First-principles data

| crystal | symmetry | method | remark | result |
|---|---|---|---|---|
| AlBN2 | Pmm2, orthorhombic | DFT-LDA | - | effective mass of electrons 0.51 m_e |
| InGaAlN3 | I212121 | DFT (r2SCAN) | doubtful: a label or description may not fit the structure that was computed | cell volume per atom 12.3 Å3/atom |